Calculations on the band of the O-H stretch of weakly hydrogen-bonded OH bonded to Si (one mode per cell) at the reacting site after the step Y-O-H* + HfCl4 → Y-O-HfCl3* + HCl (earlier: YCp3 binds at O-H and loses Cp as CpH, then H2O replaces the grafted group's Cp with OH, releasing CpH (twice)) on hydroxylated α-cristobalite SiO2(101) (single silanols, 4.9 OH/nm²) (1.6 nm² per periodic cell) with r²SCAN+rVV10 (remark: such values missed their lab check in r2SCAN+rVV10; one OH had gained or lost an atom beforehand, which the equation doesn't show; the product may have lower forms) yield a harmonic wavenumber of 3754 cm-1 and a harmonic wavenumber with D in place of H of 2733 cm-1.
Calculations on the band of the symmetric Ga-N stretch of NH bonded to three Ga (7 modes per cell) on GaN(10-10), with one OH on each top Ga and one H on each top N (1.0 nm² cell) with rev-vdW-DF2 (remark: less sure, as it couples to atoms that were held) yield a harmonic wavenumber (intensity-weighted mean) of 491 cm-1.
Calculations on Ti on Hf's site next to interstitial N in monoclinic HfO2 (P21/c) (charge +2, C1 symmetry, local vibrational mode: the 2nd highest of 2, an asymmetric O-N-O stretch) with RPBE at r²SCAN's lattice (remark: its lab check passed, but had no case like this) yield a harmonic wavenumber of 904 cm-1.
Calculations on the band of the symmetric Si-Cl stretch of Cl bonded to Si (the 2nd highest in wavenumber of 3 such; one mode per cell) at the reacting site before the step O-H* + O-Si(SiCl3)Cl2* → (O)2Si(SiCl3)Cl* + HCl (earlier: Si2Cl6 binds at O-H and loses Cl as HCl; SiCl3 = trichlorosilyl) on amorphous InGaZnO4 with 6.9 OH/nm² (1.2 nm² per periodic cell) with r²SCAN+rVV10 (remark: such values missed their lab check in r2SCAN+rVV10; one small patch, and a learned potential made the glass) yield a harmonic wavenumber of 454 cm-1 and a harmonic wavenumber with D in place of H of 453 cm-1.